DFT results

| compound | system | theory | remark | result |
|---|---|---|---|---|
| a C dangling bond (backed by three Si) near the interface of Al2O3 on 4H-SiC(0001) | 1.0 Å into the 4H-SiC from interface 2, the C face, (000-1), of 4H-SiC against Al2O3, total charge +1, reaction: among the atoms of C-H + H on an anion, a step that breaks C-H, O-Al and O-H and forms C-H, O-H and Al-O | HSE06 + transition-state theory with a kT/h prefactor | one path at one site in one model; a more direct path may be much lower; not checked against measurements | log10 of the zero-point-corrected forward rate per second (at 125 °C) -7.0; log10 of the zero-point-corrected forward rate per second (at 400 °C) 1.4; log10 of the zero-point-corrected reverse rate per second (at 125 °C) -0.4; log10 of the zero-point-corrected reverse rate per second (at 400 °C) 5.3 |
| •Si≡O_3 centre near the Si(001)/SiO<sub>2</sub> interface (model 2) | 2.6 Å into the amorphous SiO2 from interface 1, total charge 0, reaction: among the atoms of Si• + HCl, a step that breaks H-Cl and Si-H and forms Si-H and Si-Cl | r²SCAN+rVV10 + transition-state theory with a kT/h prefactor | one path at one site in one model; a more direct path may be much lower; not checked against measurements | log10 of the zero-point-corrected forward rate per second (at 125 °C) -2.1; log10 of the zero-point-corrected forward rate per second (at 400 °C) 4.3; log10 of the zero-point-corrected reverse rate per second (at 125 °C) 2.3; log10 of the zero-point-corrected reverse rate per second (at 400 °C) 6.9 |
| an O vacancy near the interface of Al2O3 on Si(001) | 0.2 Å into the amorphous Al2O3 from interface 1, the upper (001) face of Si against Al2O3, total charge +1, reaction: H in the O vacancy → the vacancy + H on a nearby anion | HISS + transition-state theory with a kT/h prefactor | one path at one site in one model; more than one step, with one saddle converged; not checked against measurements | log10 of the zero-point-corrected forward rate per second (at 125 °C) -13.8; log10 of the zero-point-corrected forward rate per second (at 400 °C) -2.7; log10 of the zero-point-corrected reverse rate per second (at 125 °C) -12.1; log10 of the zero-point-corrected reverse rate per second (at 400 °C) -1.7 |
| V_O near the a-HfO<sub>2</sub>/a-SiO<sub>2</sub> interface | 5.4 Å into the amorphous SiO2 from interface 1, total charge 0, reaction: Si-Si + H2 → Si-H + H-Si | HSE06 + transition-state theory with a kT/h prefactor | one path at one site in one model; not checked against measurements | log10 of the zero-point-corrected forward rate per second (at 125 °C) -31.0; log10 of the zero-point-corrected forward rate per second (at 400 °C) -12.9 |
| V_O near the a-SiO<sub>2</sub>/a-InGaZnO<sub>4</sub> interface | 0.8 Å into the amorphous InGaZnO4 from interface 1, total charge +2, reaction: among the atoms of H in the O vacancy + H on a nearby anion, a step that breaks In-O, Zn-O, Zn-O, O-H and Si-H and forms Ga-O, In-O, Zn-O, O-H and Si-H | r²SCAN + transition-state theory with a kT/h prefactor | one path at one site in one model; a more direct path may be much lower; more than one step, with one saddle converged; the reactants have a lower arrangement; not checked against measurements | log10 of the zero-point-corrected forward rate per second (at 125 °C) 10.0; log10 of the zero-point-corrected forward rate per second (at 400 °C) 11.4 |
| Si<sub>4</sub>O<sub>5</sub>N<sub>2</sub>/Si(001) | Si dangling bond (backed by three Si, a model of the Pb1 centre) near the interface, 1.0 Å into the Si from interface 2, total charge 0, reaction: Si-H + H′2 → Si-H′ + HH′ | HISS + transition-state theory with a kT/h prefactor | one path at one site in one model; the same calculation in HSE06 missed its lab check | log10 of the zero-point-corrected forward rate per second (at 125 °C) -31.5; log10 of the zero-point-corrected forward rate per second (at 400 °C) -13.1; log10 of the zero-point-corrected reverse rate per second (at 125 °C) -31.5; log10 of the zero-point-corrected reverse rate per second (at 400 °C) -13.1 |
| threefold-coordinated Si atom with one dangling bond and three O neighbours, near the interface between SiO<sub>2</sub> and Si<sub>0.75</sub>Ge<sub>0.25</sub>(001) strained to the Si lattice | 3.6 Å into the amorphous SiO2 from interface 2, total charge 0, reaction: Si• + H2 → Si-H + H | RPBE + transition-state theory with a kT/h prefactor | one path at one site in one model; the same calculation in HSE06 missed its lab check | log10 of the zero-point-corrected forward rate per second (at 125 °C) 7.0; log10 of the zero-point-corrected forward rate per second (at 400 °C) 9.7 |
| a Ge dangling bond (backed by three Ge) near the interface of GeO2 on Ge(001) | 0.9 Å into the Ge from interface 1, total charge 0, reaction: Ge-H + HF → Ge-F + H2 | HSE06 + transition-state theory with a kT/h prefactor | one path at one site in one model; may include a change elsewhere in the stack; not checked against measurements | log10 of the zero-point-corrected forward rate per second (at 125 °C) -7.9; log10 of the zero-point-corrected forward rate per second (at 400 °C) 0.9; log10 of the zero-point-corrected reverse rate per second (at 125 °C) -5.5; log10 of the zero-point-corrected reverse rate per second (at 400 °C) 2.2 |